{"compound": "gas-phase abstraction Pt(CH3)2(cod) + OH → Pt(cyclo[CH2CH2CHCHCH2CHCHCH])(CH3)2 + H2O", "system": "cod: 1,5-cyclooctadiene", "method": "ωB97M-V//ωB97X-D3(BJ)", "remark": "this method missed its lab check on activation energies", "enthalpy barrier at 298 K with respect to the free reactants on the doublet potential energy surface [kJ mol⁻¹]": -16.0}
{"compound": "gas-phase abstraction Ir(MeCp)(cod) + OH → Ir(cyclo[CH2CH2CHCHCH2CHCHCH])(MeCp) + H2O", "system": "cod: 1,5-cyclooctadiene", "method": "ωB97M-V//ωB97X-D3(BJ)", "remark": "this method missed its lab check on activation energies", "enthalpy barrier at 298 K with respect to the free reactants on the doublet potential energy surface [kJ mol⁻¹]": -21.8}
{"compound": "protolytic elimination of HCl from CrO₂Cl₂ + HCOOH to form CrO₂(HCOO)Cl in the gas phase", "method": "PBE0-D3(BJ)//ωB97X-D3(BJ)", "remark": "the same calculation in ωB97M-V missed its lab check on activation energies", "Δ‡H at 298 K (singlet PES, referenced to separated reactants) [kJ mol⁻¹]": 54.2}
{"compound": "oxidative addition RhCl(CO)(g) + CH₃CH₂I(g) → Rh(C₂H₅)ClI(CO)(g)", "method": "PW6B95-D3(BJ)//ωB97X-D3(BJ)", "remark": "the same calculation in ωB97M-V missed its lab check on activation energies; backside and radical paths weren't searched", "Δ‡H at 298 K (singlet PES, referenced to separated reactants) [kJ mol⁻¹]": -43.4}
{"compound": "gas-phase reaction MoOCl4 + Si(NH2)(OSiH3)3 → MoO(NHSi(OSiH3)3)Cl3 + HCl", "system": "second reactant: a molecular model of an amino group on oxide; surface modeled: silicon oxynitride", "method": "PW6B95-D3(BJ)//ωB97X-D3(BJ)", "remark": "not checked against measurements", "Δ‡H at 298 K (singlet PES, referenced to separated reactants) [kJ mol⁻¹]": 12.8}
{"compound": "the gas-phase silylation SiH2I2 + Si2H6 → SiH3SiH2I + SiH3I", "method": "ωB97M-V//ωB97X-D3(BJ)", "remark": "not checked against measurements", "Δ‡H at 298 K (singlet PES, referenced to separated reactants) [kJ mol⁻¹]": 216.6}
{"compound": "gas-phase reaction Sn(tBu)(NMe2)3 + H2O → Sn(NMe2)3(OH) + isobutane", "method": "CCSD(T)//PBE0-D3(BJ)", "remark": "not checked against measurements; the barrier from the reactants' complex may be much higher", "HTS − ΣH(separated reactants) at 298 K, one step [kJ mol⁻¹]": 158.5}
{"compound": "the gas-phase reaction Zr(NMe2)4 + H2O → Zr(NMe2)3(OH) + HNMe2", "method": "PBE0-D3(BJ)", "remark": "not checked against measurements; the reactants first form a complex; the barrier from the reactants' complex may be much higher", "HTS − ΣH(separated reactants) at 298 K, one step [kJ mol⁻¹]": -31.8, "activation entropy ΔS‡ at 298 K and 1 bar, elementary step, referenced to the isolated reactants [J/(mol K)]": -159}
{"compound": "the gas-phase reaction ZrCp(NMe2)3 + HF → ZrF(NMe2)3 + CpH", "method": "PBE0-D3(BJ)", "remark": "not checked against measurements; the barrier from the reactants' complex may be much higher", "HTS − ΣH(separated reactants) at 298 K, one step [kJ mol⁻¹]": 28.1, "activation entropy ΔS‡ at 298 K and 1 bar, elementary step, referenced to the isolated reactants [J/(mol K)]": -141}
{"compound": "gas-phase reaction Ru(tmm)(CO)2 + HOSiH2OSiH2OH → RuH(OSiH2OSiH2OH)(tmm)(CO)2", "system": "second reactant: a molecular model of a pair of neighbouring silanols; surface modeled: silica; tmm: trimethylenemethane", "method": "PW6B95-D3(BJ)//ωB97X-D3(BJ)", "remark": "not checked against measurements; the saddle lies below the product; a proton relay through the neighboring OH wasn't searched, and can be far lower", "Δ‡H at 298 K (singlet PES, referenced to separated reactants) [kJ mol⁻¹]": 73.2}
{"compound": "the gas-phase reaction Ta(NtBu)(NEt2)3 + HF → Ta(NtBu)F(NEt2)2 + HNEt2", "method": "PBE0-D3(BJ)", "remark": "not checked against measurements; the reactants first form a complex; the barrier from the reactants' complex may be much higher", "HTS − ΣH(separated reactants) at 298 K, one step [kJ mol⁻¹]": -34.0, "activation entropy ΔS‡ at 298 K and 1 bar, elementary step, referenced to the isolated reactants [J/(mol K)]": -159}
{"compound": "gas-phase oxidative addition of SiH₂Cl₂ to Rh(acac) to give Rh(SiH₂Cl)(acac)Cl", "system": "acac: acetylacetonate", "method": "ωB97M-V//ωB97X-D3(BJ)", "remark": "this method missed its lab check on activation energies; a ground state's spin is unsure", "TS enthalpy relative to isolated reactants (triplet surface, T = 298 K) [kJ mol⁻¹]": -57.3}
{"compound": "the gas-phase reaction ZnMe2 + H2O → ZnMe(OH) + CH4", "method": "PBE0-D3(BJ)", "remark": "not checked against measurements; the barrier from the reactants' complex may be much higher", "HTS − ΣH(separated reactants) at 298 K, one step [kJ mol⁻¹]": 71.3, "activation entropy ΔS‡ at 298 K and 1 bar, elementary step, referenced to the isolated reactants [J/(mol K)]": -122}
{"compound": "the gas-phase reaction TiCp2HMe → TiCp2 + CH4", "method": "PBE0-D3(BJ)", "remark": "not checked against measurements; the products need a change of spin", "one-step enthalpy of the transition state relative to the reactants at 298 K [kJ mol⁻¹]": 55.6, "activation entropy ΔS‡ at T = 298 K and p = 1 bar for a single step [J/(mol K)]": -9}
{"compound": "bimolecular gas-phase addition step H₂ + WOF₄ → WH(OH)F₄", "method": "PW6B95-D3(BJ)//ωB97X-D3(BJ)", "remark": "not checked against measurements", "Δ‡H at 298 K (singlet PES, referenced to separated reactants) [kJ mol⁻¹]": 194.7}
{"compound": "gas-phase reaction SnH3(tBu) → SnH4 + Me2C=CH2", "method": "CCSD(T)//PBE0-D3(BJ)", "remark": "not checked against measurements", "one-step enthalpy of the transition state relative to the reactants at 298 K [kJ mol⁻¹]": 345.1}